1. Y2SnF8 [C2/m], electrons: HSE06 + spin-orbit coupling Seebeck coefficient α for a doping density of 1e+18/cm³ at room temperature -531 μV/K, Seebeck coefficient α for a doping density of 1e+19/cm³ at room temperature -335 μV/K, Seebeck coefficient α for a doping density of 1e+20/cm³ at room temperature -154 μV/K, Seebeck coefficient α for a doping density of 1e+21/cm³ at room temperature -63 μV/K
2. YTiO3F [C2/m], holes: HSE06 + spin-orbit coupling Seebeck coefficient α for a doping density of 1e+18/cm³ at 600 K 833 μV/K, Seebeck coefficient α for a doping density of 1e+19/cm³ at 600 K 635 μV/K, Seebeck coefficient α for a doping density of 1e+20/cm³ at 600 K 436 μV/K, Seebeck coefficient α for a doping density of 1e+21/cm³ at 600 K 239 μV/K